Simulation summary

- trigonal InAg₅SbO₆ (P312): MACE-MPA-0 (machine-learned potential) G_H 28.03 GPa, modulus of elasticity (Hill average) 77.55 GPa, elastic stiffness coefficient c11 151.3 GPa, elastic stiffness coefficient c12 82.97 GPa, elastic stiffness coefficient c13 83.88 GPa, elastic stiffness coefficient c33 203.4 GPa
- monoclinic CrTaV₂C₄ (C2/m): PET-OMat-S (machine-learned potential) G_H 163.9 GPa, modulus of elasticity (Hill average) 403.9 GPa, isotropic Poisson ratio (VRH) 0.232, longitudinal wave velocity of the polycrystalline aggregate 7.519 km s⁻¹, speed of sound (shear waves, polycrystal) 4.443 km s⁻¹, Θ_D (elastic) 690.3 K
- rock-salt InN (Fm-3m): DFT (PBE) G_H 94.01 GPa, modulus of elasticity (Hill average) 234.9 GPa, elastic stiffness coefficient c11 248.4 GPa, elastic stiffness coefficient c12 109.8 GPa, elastic stiffness coefficient c44 115.3 GPa, isotropic Poisson ratio (VRH) 0.249
- trigonal ZnCdAsI (P3m1): PBE+D3(BJ) G_H 11.94 GPa, modulus of elasticity (Hill average) 31.71 GPa, elastic stiffness coefficient c11 73.23 GPa, elastic stiffness coefficient c12 32.24 GPa, elastic stiffness coefficient c13 9.12 GPa
- CrPdOSe (Cm): PET-OMat-S (machine-learned potential) (remark: doubtful: it relaxed to a cell whose proportions differ from the given one's by over 8%) G_H 53.06 GPa, modulus of elasticity (Hill average) 134.7 GPa, isotropic Poisson ratio (VRH) 0.269, longitudinal wave velocity of the polycrystalline aggregate 5.054 km s⁻¹, speed of sound (shear waves, polycrystal) 2.840 km s⁻¹, Θ_D (elastic) 373.4 K
- Al2TeO6 (P-421m): MACE-MPA-0+D3(BJ) (machine-learned potential) G_H 97.95 GPa, modulus of elasticity (Hill average) 252.2 GPa, energy relative to the P42/mnm ordering 189.3 meV per atom
- orthorhombic AlIn₄Sb₅ (Imm2): DFT (PBEsol) (remark: doubtful) G_H 20.52 GPa, modulus of elasticity (Hill average) 53.17 GPa, isotropic Poisson ratio (VRH) 0.296, empirically predicted hardness H_V 3.098 GPa, longitudinal wave velocity of the polycrystalline aggregate 3.610 km s⁻¹, speed of sound (shear waves, polycrystal) 1.945 km s⁻¹
- monoclinic Sn₂Au₃Ni₃ (Pm): MACE-MPA-0 (machine-learned potential) G_H 21.18 GPa, modulus of elasticity (Hill average) 59.95 GPa, isotropic Poisson ratio (VRH) 0.415, longitudinal wave velocity of the polycrystalline aggregate 3.376 km s⁻¹, speed of sound (shear waves, polycrystal) 1.285 km s⁻¹, Θ_D (elastic) 171.3 K
- rhombohedral AlInO₃ (R-3c): MACE-MPA-0+D3(BJ) (machine-learned potential) G_H 56.21 GPa, modulus of elasticity (Hill average) 153.4 GPa, elastic stiffness coefficient c11 303.9 GPa, elastic stiffness coefficient c12 246.0 GPa, elastic stiffness coefficient c13 89.62 GPa, elastic stiffness coefficient c33 282.6 GPa
- orthorhombic NiPtCo₂Fe₂ (Amm2): EAM (force field) G_H 66.98 GPa, modulus of elasticity (Hill average) 180.7 GPa, isotropic Poisson ratio (VRH) 0.349, longitudinal wave velocity of the polycrystalline aggregate 4.982 km s⁻¹, speed of sound (shear waves, polycrystal) 2.401 km s⁻¹, Θ_D (elastic) 355.8 K
- GaGe (F-43m): MACE-MPA-0 (machine-learned potential) G_H 9.36 GPa, modulus of elasticity (Hill average) 26.13 GPa, elastic stiffness coefficient c11 47.84 GPa, elastic stiffness coefficient c12 38.49 GPa, elastic stiffness coefficient c44 14.87 GPa
- monoclinic InGaYN₃ (Cm): PET-OMAD-S (machine-learned potential) G_H 46.38 GPa, modulus of elasticity (Hill average) 125.2 GPa
- orthorhombic YSc₂N₃ (Immm): PET-OMat-S (machine-learned potential) G_H 133.8 GPa, modulus of elasticity (Hill average) 319.7 GPa, isotropic Poisson ratio (VRH) 0.195, longitudinal wave velocity of the polycrystalline aggregate 8.538 km s⁻¹, speed of sound (shear waves, polycrystal) 5.258 km s⁻¹, Θ_D (elastic) 741.7 K
- CuNi3Ag2Sn2 (Pmm2): SevenNet-l3i5 (machine-learned potential) G_H 27.98 GPa, modulus of elasticity (Hill average) 77.97 GPa, isotropic Poisson ratio (VRH) 0.394, longitudinal wave velocity of the polycrystalline aggregate 4.098 km s⁻¹, speed of sound (shear waves, polycrystal) 1.717 km s⁻¹, Θ_D (elastic) 233.7 K
- ScSr2NbO6 (P4/mmm): MACE-MPA-0 (machine-learned potential) G_H 84.19 GPa, modulus of elasticity (Hill average) 212.1 GPa, elastic stiffness coefficient c11 305.9 GPa, elastic stiffness coefficient c12 74.43 GPa, elastic stiffness coefficient c13 74.53 GPa, elastic stiffness coefficient c33 268.2 GPa
- tetragonal TiPbO₂Te (P4/mmm): DFT (PBE) G_H 38.62 GPa, modulus of elasticity (Hill average) 101.0 GPa, elastic stiffness coefficient c11 193.3 GPa, elastic stiffness coefficient c12 140.9 GPa, elastic stiffness coefficient c13 16.04 GPa, elastic stiffness coefficient c33 125.6 GPa
- rhombohedral ZnCdO₂ (R3m): DFT (PBE) G_H 26.42 GPa, modulus of elasticity (Hill average) 74.09 GPa, elastic stiffness coefficient c11 158.6 GPa, elastic stiffness coefficient c12 97.77 GPa, elastic stiffness coefficient c13 102.4 GPa, elastic stiffness coefficient c33 229.9 GPa
- orthorhombic Cd₄SSe₂Te (Pmm2): PET-OMAD-S+D3(BJ) (machine-learned potential) G_H 13.65 GPa, modulus of elasticity (Hill average) 37.83 GPa
- trigonal WTa₂N₃ (P3): MACE-MPA-0 (machine-learned potential) G_H 74.00 GPa, modulus of elasticity (Hill average) 204.6 GPa, elastic stiffness coefficient c11 411.7 GPa, elastic stiffness coefficient c12 293.2 GPa, elastic stiffness coefficient c13 203.4 GPa, elastic stiffness coefficient c33 398.3 GPa
- trigonal S (P3₁21): r2SCAN meta-GGA (remark: doubtful: it relaxed to a cell whose proportions differ from the given one's by over 8%) G_H 6.34 GPa, modulus of elasticity (Hill average) 16.09 GPa, elastic stiffness coefficient c11 7.64 GPa, elastic stiffness coefficient c12 2.88 GPa, elastic stiffness coefficient c13 5.41 GPa; vs experiment: S (Fddd): Young's modulus = 19.5 GPa; S (orthorhombic, Fddd): shear modulus = 5.3 GPa (single crystal, 298 K, isotropic aggregate value)
- monoclinic AlLaSi₂O₇ (C2): MACE-MPA-0+D3(BJ) (machine-learned potential) G_H 71.53 GPa, modulus of elasticity (Hill average) 184.3 GPa, isotropic Poisson ratio (VRH) 0.288, longitudinal wave velocity of the polycrystalline aggregate 7.436 km s⁻¹, speed of sound (shear waves, polycrystal) 4.057 km s⁻¹, Θ_D (elastic) 595.1 K
- rock-salt TaC: PET-OMAD-S (machine-learned potential) G_H 156.7 GPa, modulus of elasticity (Hill average) 401.8 GPa, elastic stiffness coefficient c11 664.5 GPa, elastic stiffness coefficient c12 128.7 GPa, elastic stiffness coefficient c44 107.8 GPa, isotropic Poisson ratio (VRH) 0.282; vs experiment: shear modulus = 220 GPa (B1, 300 K), Young's modulus = 560 GPa, C11 = 595 GPa (B1, single crystal, ultrasonics), C12 = 150 GPa (B1, single crystal, neutron data), C44 = 190 GPa (B1, single crystal, neutron data), Poisson's ratio = 0.24 (face centered cubic)
- Zr2PtNiSn2 (R3m): MACE-MPA-0 (machine-learned potential) G_H 58.97 GPa, modulus of elasticity (Hill average) 154.3 GPa, elastic stiffness coefficient c11 214.6 GPa, elastic stiffness coefficient c12 99.44 GPa, elastic stiffness coefficient c13 90.39 GPa, elastic stiffness coefficient c33 218.8 GPa
- orthorhombic Ir₅Re₃ (Pmm2): MACE-MPA-0 (machine-learned potential) G_H 197.1 GPa, modulus of elasticity (Hill average) 506.7 GPa